{"compound": "Ca3FeN3", "space_group": "P63/m", "system": "neutral V_N defect, supercell of 28 atoms", "method": "r2SCAN", "remark": "doubtful", "net spin moment of the cell [μB]": 0.603}